Calculated properties

Calculations on MnPd3Zn2 (P4/mmm, no. 123) with r²SCAN yield a ρ × λ (worst axis) of 22.4 ×10⁻¹⁶ Ω m².
With r²SCAN, we obtain for Ba3PdGa2 (C2/c) a ρ × λ (worst axis) of 87.8 ×10⁻¹⁶ Ω m².
With r²SCAN, we obtain for Ba2LaMg9 (R-3m, no. 166) a ρ × λ (worst axis) of 22.5 ×10⁻¹⁶ Ω m².
Calculations on Ta3Al2Si4 (C2, no. 5) with r²SCAN yield a ρ × λ (worst axis) of 33.8 ×10⁻¹⁶ Ω m².
Calculations on BaSrPd2Ga2 (P-3m1, no. 164) with r²SCAN yield a ρ × λ (worst axis) of 30.3 ×10⁻¹⁶ Ω m².
Calculations on La2YInN (P4/mmm, no. 123) with r2SCAN+rVV10 yield a ρ × λ (worst axis) of 24.6 ×10⁻¹⁶ Ω m².
Calculations on La3PdZn3 (Imm2, no. 44) with r²SCAN yield a ρ × λ (worst axis) of 29.2 ×10⁻¹⁶ Ω m² and a degree of spin polarization of the current of -8 %.
With r²SCAN, we obtain for Sr2Ir2ZnGa (Ibam) a ρ × λ (worst axis) of 132 ×10⁻¹⁶ Ω m².
Calculations on MgTi6Pd12 (R-3) with r²SCAN yield a ρ × λ (worst axis) of 38.3 ×10⁻¹⁶ Ω m².
With r²SCAN, we obtain for ScIrCuSi2 (I-4m2, no. 119) a ρ × λ (worst axis) of 15.6 ×10⁻¹⁶ Ω m².
With r²SCAN, we obtain for Fe4Ru8Ga3Ge (R-3m, no. 166) a ρ × λ (worst axis) of 33.9 ×10⁻¹⁶ Ω m².
Calculations on Ni5SnGe (P4/mmm, no. 123) with r²SCAN yield a ρ × λ (worst axis) of 30.7 ×10⁻¹⁶ Ω m².
Calculations on ScPd3 (P63/mmc, no. 194) with r²SCAN yield a ρ × λ (worst axis) of 26.5 ×10⁻¹⁶ Ω m².
Calculations on Mg6ZrBi (Amm2) with r²SCAN yield a ρ × λ (worst axis) of 46.8 ×10⁻¹⁶ Ω m².
With r²SCAN, we obtain for LaCuAl (P-62m, no. 189) a ρ × λ (worst axis) of 46.0 ×10⁻¹⁶ Ω m².
With r²SCAN, we obtain for Ti4Al2CN (P-3m1, no. 164) a ρ × λ (worst axis) of 22.7 ×10⁻¹⁶ Ω m².